| Crystal | Symmetry | System | Theory | Remark | Conduction band minimum below the vacuum level [eV] |
|---|---|---|---|---|---|
| C12H12Br2N2Zn(01-1) | P-1, #2 | Br-terminated, with H, H (out of 3 H), a half-occupied layer of C, C, ZnH (out of ZnCH2), N, H, CBr, CH2 (out of CH3) and 2 C beneath, from the bulk band edges | hybrid DFT (HSE06) | - | 2.78 |
| PbZrO3 (PZO) | Amm2, #38 | (010) surface plane, O-terminated, with PbZrO beneath, from the bulk band edges | hybrid DFT (HSE06) | - | 0.95 |
| ZnAlCrS4 | Imma | (110) surface, ending in half a plane of Zn over 2 S, from the bulk band edges | hybrid DFT (HSE06) | - | 4.15 |
| LaMgB3O7(221) | Cmme, #67 | terminated by a half-occupied layer of O, with B beneath, from the bulk band edges | DFT (r2SCAN) | - | 2.35 |
| SrS (strontium sulfide) | Pm-3m, #221 | (111) surface plane, terminated by a half-occupied layer of Sr, with S beneath, from the bulk band edges | DFT (r2SCAN) | - | 1.56 |
| Tb3InS6(110) | Pnnm, #58 | terminated by a half-occupied layer of In2S4, with S beneath, from the bulk band edges | hybrid DFT (HSE06) | 4f levels left out | 4.89 |
| La6MoO12(21-31) | R-3, #148 | O-terminated, with O and 2 O beneath, from the bulk band edges | hybrid DFT (HSE06) | - | 2.68 |
| Ca2MnAl2Si3O12(OH) | P21/m | (10-1) surface, ending in half a plane of Al over O, from the bulk band edges | hybrid DFT (HSE06) | - | 3.62 |
| CsTbS2(10-14) | R-3m, #166 | S-terminated, with CsTb beneath, from the bulk band edges | hybrid DFT (HSE06) | 4f levels left out | 2.00 |
| CaGa2S4 (calcium thiogallate) | Fddd, #70 | (010) surface plane, S-terminated, with 2 Ca beneath, from the bulk band edges | hybrid DFT (HSE06) | - | 2.28 |
| La3FeGaS7(10-10) | P63, #173 | terminated by a half-occupied layer of Fe, with 2 S beneath, from the bulk band edges | DFT (r2SCAN) | - | 3.93 |
| BaAl4S7 | Pmn21 | (100) surface, ending in AlS2 over Al2S2, from the bulk band edges | DFT (r2SCAN) | - | 2.95 |
| ReO3-type aluminium fluoride(100) | - | terminated by a half-occupied layer of F, with AlF2 beneath, from the bulk band edges | hybrid DFT (HSE06) | - | 3.16 |
| CuTi2O5(510) | C2/c, #15 | terminated by 2 O (out of Ti2O4), with O, Ti2O (out of Ti2O4) and Ti2O4 beneath, from the bulk band edges | DFT (r2SCAN) | - | 5.74 |
| tetragonal magnesium cobalt hydride(100) | - | terminated by 2 H, with Mg2CoH beneath, from the bulk band edges | DFT (r2SCAN) | - | 3.50 |
| Cd2Si2As3P | C2 | (100) surface, ending in half a plane of As over CdSi, from the bulk band edges | hybrid DFT (HSE06) | - | 3.91 |
| Tl2PbGeS4(30-2) | P21/c, #14 | TlPbGeS3-terminated, with TlS beneath, from the bulk band edges | r2SCAN+rVV10 | - | 3.50 |
| Na2UTe2O10(20-1) | C2/m, #12 | O-terminated, with Na beneath, from the bulk band edges | hybrid DFT (HSE06) | - | 4.53 |
| Ba5Se4S(001) | Immm, #71 | terminated by a half-occupied layer of BaSe, with BaSe, BaSe and BaSe beneath, from the bulk band edges | hybrid DFT (HSE06) | - | 2.11 |
| Ag2PdF6 | P42/mnm | (101) surface, ending in AgF over F, from the bulk band edges | DFT (r2SCAN) | - | 5.84 |
| anticotunnite lithium oxide(100) | - | Li-terminated, with Li and 2 O beneath, from the bulk band edges | DFT (r2SCAN) | - | -2.76 |
| Cs2H2SiP4O14(001) | P-1, #2 | Cs-terminated, with O and O beneath, from the bulk band edges | hybrid DFT (HSE06) | - | 0.05 |
| β-magnesium molybdate(001) | C2/m, #12 | terminated by 2 O, with Mg (out of MgO) and 2 O beneath, from the bulk band edges | DFT (r2SCAN) | - | 3.80 |
| CdAs2 (cadmium diarsenide) | I4122, #98 | (100) surface plane, terminated by 2 As, with As beneath, from the bulk band edges | r2SCAN+rVV10 | - | 4.75 |
| Bi2O2Se (bismuth oxyselenide) | C2/c, #15 | (100) surface plane, Bi-terminated, with O beneath, from the bulk band edges | hybrid DFT (HSE06) | - | 3.05 |
| olivine-type Ca2SnS4(010) | - | terminated by a half-occupied layer of Ca, with S beneath, from the bulk band edges | r2SCAN+rVV10 | - | 3.17 |
| Sr2Ca2As2O(116) | I4/mmm, #139 | terminated by a half-occupied layer of Ca, with As beneath, from the bulk band edges | hybrid DFT (HSE06) | - | 1.65 |
| Be4Te3Se | P-4m2 | (001) surface, ending in half a plane of Be over Te, Be and Se, from the bulk band edges | DFT (r2SCAN) | - | 2.88 |
| orthorhombic perovskite bismuth indate(100) | Pna21, #33 | O-terminated, with O and Bi beneath, from the bulk band edges | DFT (r2SCAN) | - | 2.92 |
| Zn(N3)2 (zinc azide) | P21/c, #14 | (011) surface plane, terminated by N (out of 3 N), with N, N, 2 N (out of 3 N) and N beneath, from the bulk band edges | hybrid DFT (HSE06) | - | 3.02 |
| Sr2BiGaO6(101) | I4/m, #87 | terminated by a half-occupied layer of Ga, with O beneath, from the bulk band edges | hybrid DFT (HSE06) | - | 4.48 |
| Ba2CaWO6 | I4/m | (110) surface, ending in O over CaWO2, from the bulk band edges | DFT (r2SCAN) | - | 2.52 |